| Formula | System | Functional | Remark | A_iso(¹³C) [MHz] | ¹³C anisotropic hyperfine parameter b (A∥ = a + 2b) [MHz] |
|---|---|---|---|---|---|
| 4H-carborundum | Si-site vacancy complexed with C on the Si site (V_Si–C_Si), 4H polytype, charge -2, spin 1, on the hexagonal site of Si and the quasi-cubic site of Si, about C1 symmetry, nucleus: C with 3 Si at 1.80 to 1.81 Å, 3.39 Å from the atom with the most spin | r2SCAN on HSE06 geometries | in a test radical the isotropic part was over 25% off the all-electron value | 43.0 | 14.6 |